## In2PI (R3m), at 1 GPa
PBE+D3(BJ) results
direction-averaged hole mass m_h (harmonic mean): 0.408 m₀

## ZrSn3C4 (P-43m), +1.5% uniaxial strain along [001], other dimensions held
RPBE results
remark: doubtful
direction-averaged hole mass m_h (harmonic mean): 0.724 m₀

## ordered Ga0.75Al0.25N (Cm), +3% biaxial strain parallel to (100)
GGA-PBE results
direction-averaged hole mass m_h (harmonic mean): 0.430 m₀
strain energy: 24.50 meV per atom
avg. in-plane stress (+ = tension): 10.92 GPa

## ordered Sn0.5Ge0.5S (P4mm)
rev-vdW-DF2 results
remark: doubtful: the gap is so narrow that the bands may be inverted
direction-averaged hole mass m_h (harmonic mean): 0.407 m₀

## ordered MgS0.75Te0.25 (Pm), under uniaxial strain of +2.25% in the [010] direction, other dimensions fixed
SCAN results
direction-averaged hole mass m_h (harmonic mean): 0.735 m₀

## alpha-BiB3O6 (C2), +1.5% biaxial strain parallel to (100)
mBJ results
remark: doubtful
direction-averaged hole mass m_h (harmonic mean): 1.536 m₀

## Mo2S3Se, sheet, +1.5% uniaxial strain along a shortest lattice vector, other dimensions held
GGA-PBE results
direction-averaged hole mass m_h (harmonic mean): 2.778 m₀
strain energy: 2.429 meV per atom
uniaxial stress (tension positive): 1.781 N/m

## Ga3AlP4 (R3m), at 6 GPa
GGA-PBE results
direction-averaged hole mass m_h (harmonic mean): 0.282 m₀

## K3TeF (Pm-3m)
PBE+D3(BJ) results
direction-averaged hole mass m_h (harmonic mean): 0.678 m₀

## BeCdHgSe3 (P3m1)
GGA-PBEsol results
remark: doubtful: the gap is so narrow that the bands may be inverted
direction-averaged hole mass m_h (harmonic mean): 0.081 m₀

## Sr2HfSnO6 (P4/mmm)
GLLB-SC results
direction-averaged hole mass m_h (harmonic mean): 1.477 m₀

## LaLuAl2O6 (P4/mmm), P = 3 GPa
GGA-PBEsol results
remark: doubtful
direction-averaged hole mass m_h (harmonic mean): 0.861 m₀

## SrBiO2F, isolated sheet
LAK results
direction-averaged hole mass m_h (harmonic mean): 0.523 m₀

## BiCuSeO (P4/nmm), ε_biax = -3% in the (110) plane, all other strains zero
LDA results
direction-averaged hole mass m_h (harmonic mean): 0.362 m₀
expt.: BiCuSeO (P4/nmm): hole mass = 0.8 m_e (polycrystal, 298 K, density-of-states, undoped, single parabolic band analysis with acoustic phonon scattering, Seebeck and carrier concentration)

## SnCdO2 (P21/m)
r2SCAN+D3(BJ) results
direction-averaged hole mass m_h (harmonic mean): 0.880 m₀

## Ga5AlP2As4 (R3), P = 2 GPa
GGA-PBEsol results
direction-averaged hole mass m_h (harmonic mean): 0.199 m₀

## ordered ZnS0.6Se0.4 (R3m), [11-20], [1-100] shear strain component = +3%
GGA-PBEsol results
direction-averaged hole mass m_h (harmonic mean): 0.346 m₀
strain energy: 1.804 meV per atom
shear stress: 0.932 GPa

## HfSi5C6 (P3m1)
optB88-vdW results
direction-averaged hole mass m_h (harmonic mean): 0.492 m₀

## In2Ga4Se3S3, isolated sheet, uniaxial Δa/a_0 = +6%, with a the shortest lattice vector
r2SCAN+D3(BJ) results
direction-averaged hole mass m_h (harmonic mean): 3.011 m₀

## Sr2NiMoO6 (I4/m), under uniaxial strain of +3% in the [100] direction, other dimensions fixed
r²SCAN results
remark: doubtful
direction-averaged hole mass m_h (harmonic mean): 0.686 m₀

## C (Fd-3m)
PBE+D3 results
direction-averaged hole mass m_h (harmonic mean): 0.347 m₀
expt.: hole mass = 1.1 m_e (diamond, single crystal, 1e+16 carriers per cm³, 300 K, type IIb, p-type, optical)

## BaPb2As2O8 (P1), -1% biaxial strain parallel to (010)
GGA-PBEsol results
direction-averaged hole mass m_h (harmonic mean): 1.629 m₀
strain energy: 1.183 meV per atom
avg. in-plane stress (+ = tension): -1.094 GPa

## Si3GeAs4SeO (P1)
GGA-PBE results
direction-averaged hole mass m_h (harmonic mean): 0.287 m₀

## tetragonal ZnF2
GGA-PBEsol results
remark: doubtful
direction-averaged hole mass m_h (harmonic mean): 1.582 m₀